DFT results

[r2SCAN] ceria (cerium(IV) oxide), interstitial Ni atom (Ni_i) (remark: this charge state isn't settled): QTAIM charge of the Ni atom with the defect in the +6 charge state = 1.46 e, QTAIM charge of the Ni atom with the defect in the +3 charge state = 1.24 e, QTAIM charge of the Ni atom with the defect in the +2 charge state = 1.14 e, QTAIM charge of the Ni atom with the defect in the +1 charge state = 0.85 e, QTAIM charge of the Ni atom with the defect in the 0 charge state = 0.68 e
[r2SCAN] rhombohedral yttrium oxide fluoride, Y-site Ni (NiY): QTAIM charge of the Ni atom with the defect in the +2 charge state = 1.48 e, QTAIM charge of the Ni atom with the defect in the 0 charge state = 1.49 e, QTAIM charge of the Ni atom with the defect in the -1 charge state = 1.28 e, QTAIM charge of the Ni atom with the defect in the -2 charge state = 0.70 e, QTAIM charge of the Ni atom with the defect in the -3 charge state = 0.16 e